* triclinic Ni5(PO4)4 in P-1: r2SCAN+U heat of formation -1.89 eV atom⁻¹
* orthorhombic Y-Au compound YAu in Pnma: r2SCAN electric field gradient (EFG) V_zz at yttrium nuclei 4.45 ×10²¹ V/m², quadrupole asymmetry parameter for yttrium 0.47
* monoclinic Fe-Ni compound FeNi2 in C2/m: r2SCAN heat of formation -0.05 eV atom⁻¹
* hexagonal Zr-Be compound ZrBe5 in P6/mmm: r2SCAN reflectance dip wavelength 500 nm, reflectance at the dip 47 %
* orthorhombic LiYSiO4 in Pnma: r2SCAN + SOC hole-band spin splitting 0.00 meV, linear-in-k valence-band spin-splitting parameter 0.00 eV Å, spin splitting Δ_CB 0.00 meV, conduction-band spin-splitting coefficient α 0.00 eV Å
* PdTi2Se4 in C2/m: r2SCAN volume 20.0 Å^3/atom
* orthorhombic ScNi5P2 (scandium nickel phosphide) in Immm: r2SCAN compression modulus 187 GPa
* monoclinic Na2ZnSbH in P21/m: r2SCAN shifted to the HSE06 gap calculated optical absorption onset relative to E_g 0.29 eV, photon energy hν at the 10 per micron onset of direct absorption 2.33 eV, direct absorption coefficient at 589 nm 0.00 per μm, ideal solar cell efficiency for a 0.5 μm thick absorber with direct absorption only 14.1 %
* hexagonal Y-Mg-Zn compound YMgZn2 in P63/mmc: r2SCAN heat of formation -0.35 eV atom⁻¹
* orthorhombic CsBeF3 (cesium beryllium fluoride) in Pnma: r2SCAN shifted to the HSE06 gap photon energy hν at the 1 per micron onset of direct absorption 9.25 eV, calculated optical absorption onset relative to E_g 0.33 eV, photon energy hν at the 10 per micron onset of direct absorption 10.16 eV, direct absorption coefficient at 589 nm 0.00 per μm, ideal solar cell efficiency for a 0.5 μm thick absorber with direct absorption only 0.0 %
* rhombohedral Zr6CI12 in R-3: r2SCAN+rVV10 calculated E_g^dir 0.42 eV, calculated band gap with SOC 0.33 eV
* tetragonal Mg-Au-Bi compound Mg5Au4Bi in P4/mmm: r2SCAN width of the hyperbolic region 0.00 eV, interband ε_2 averaged over 800–2500 nm 49
* orthorhombic Y3GeC in Pnma: r2SCAN Y 4d contribution to N(E_F) in states per eV per Y atom 0.60, Ge 4s contribution to N(E_F) in states per eV per Ge atom 0.016, Ge 4p contribution to N(E_F) in states per eV per Ge atom 0.14, C 2p contribution to N(E_F) in states per eV per C atom 0.085
* orthorhombic Ba3Pt4Ge4 (barium platinum germanide) in Immm: r2SCAN width of the hyperbolic region 0.00 eV, interband ε_2 averaged over 800–2500 nm 29
* Fr2NaMoCl6 in Fm-3m: HSE06 calculated E_g^dir 3.60 eV
* monoclinic C21H15FO in C2: r2SCAN+rVV10 Bader volume averaged over C sites 10.7 Å^3, Bader volume averaged over H sites 6.3 Å^3, Bader volume averaged over O sites 15.8 Å^3, Bader volume averaged over F sites 16.9 Å^3
* tetragonal Rh-Zn-In compound Rh2ZnIn5 in P42/m: r2SCAN calculated energy band gap 0.00 eV
* monoclinic Cu2HgSnTeS3 in Cm: r2SCAN absorption cross section per particle volume (C_abs/V) for a small sphere immersed in water, 400 to 700 nm 9.8 μm²/μm³, absorption cross section per particle volume (C_abs/V) for a small sphere immersed in water, 700 to 1350 nm 3.7 μm²/μm³
* Ca3Ir4Al7 in C2/m, 193Ir Mössbauer spectrum: r2SCAN average Mössbauer isomer shift (IS) referenced to iridium metal 1.45 mm/s
* triclinic C28H28N4O2S2 in P-1: r2SCAN+rVV10 stiffness coefficient c24 -3.0 GPa, stiffness coefficient c25 1.0 GPa, stiffness coefficient c26 -4.3 GPa, stiffness coefficient c34 -5.7 GPa, stiffness coefficient c35 1.2 GPa, stiffness coefficient c36 -2.4 GPa
* triclinic C14H10BrN3O3S in P-1: r2SCAN+rVV10 nitrogen 2p occupation number per atom 3.0, occupied N 2p band center relative to the valence band maximum -6.91 eV, sulfur 3p occupation number per atom 4.4, occupied S 3p band center relative to the valence band maximum -1.40 eV, bromine 4p occupation number per atom 5.0, occupied Br 4p band center relative to the valence band maximum -2.46 eV
* HP-ErAgSn: r2SCAN density of states at the Fermi level with spin-orbit coupling 0.13 per eV per atom
* SrAgF6 in P-1: HSE06 calculated E_g^dir 2.17 eV
* monoclinic CsCu2NiBr8 (cesium copper nickel bromide) in C2/m: r2SCAN+U+rVV10 copper site moment 0.53 Bohr magnetons, nickel site moment -1.53 Bohr magnetons